Crystal; System; Method; Remark; Initial-state ΔBE(Zn 1s) vs. the Zn mean in the defect-free film [eV]; Initial-state Zn 1s core-level shift (CLS) from the same atom's binding energy in the pristine structure [eV]
a-InGaZnO4 (cooling rate 270 K/ps); "Zn atom (bonded to 4 O; 3.27 Å from the defect) at an O vacancy (charge +2; the missing O was bonded to 1 Ga and 2 Zn; nearest metals Ga at 2.0 Å, Ga at 3.0 Å, Zn at 3.0 Å, Zn at 3.0 Å and Ga at 3.1 Å)"; DFT (r2SCAN); "not checked against measurements; a learned potential made the glass; includes a lasting rearrangement of the glass; without the cell's charged background, about 0.2 eV higher per unit of positive charge; with the core hole its sign may differ"; 0.01; -0.06